Compound; Symmetry; Method; Remark; Density of electronic states g(E) within roughly 0.2 eV on either side of the Fermi level [states/eV per atom]; Mean Fermi velocity ⟨v_F⟩ [10⁵ m/s]
InGa2; I4/mmm; LDA; doubtful: the k-mesh, or the interpolation on it, may be too coarse; 0.379; 11.48